DFT results

When PtSi (orthorhombic, Pnma) is measured, the density is 12.4 g/cm³ (298 K). PBEsol predicts that platinum monosilicide (Fm-3m, No. 225) has a D_calc of 11.87 g/cm^3, an avg. NN distance r_NN of 2.500 angstrom, an a-axis length of 4.999 angstrom and a shortest distance between platinum and a neighbouring atom of 2.500 angstrom.
PBEsol predicts that CsPbBr2I (Imma) (C2/m order) has a D_calc of 4.832 g/cm^3, an avg. NN distance r_NN of 3.229 angstrom, an a-axis length of 8.588 angstrom, a lattice parameter b of 11.72 angstrom and a c-axis lattice parameter of 8.564 angstrom.
r²SCAN predicts that hexagonal GaO3Y (P6_3cm, No. 185) has a bulk elastic modulus of 174 GPa.
PET-OMat-S (machine-learned potential) predicts that Ge6Si5Sn (Pm, No. 6) has a softest optical mode frequency at q = 0 (negative if unstable) of 46.41 cm^-1.
r²SCAN predicts that FePd3PtNi3 (P-4m2) has a N(E) within ~0.2 eV of E_F of 0.777 states/eV per atom, a spin polarization near E_F of -58.92 % and a maximum local spin moment of 3.297 μ_B.
PBE gives AsGaInN (R3m, No. 160) a N(E) within ~0.2 eV of E_F of 0.298 states/eV per atom.
LDA predicts that FeMnNi2P2 (Pmn2_1, No. 31) (remark: doubtful: it includes the strain energy of another functional's geometry) has a heat of formation of -0.56 eV atom⁻¹.
PBE+SOC gives a sheet of Ta2CTe2 a N(E) within ~0.2 eV of E_F of 0.210 states/eV per atom.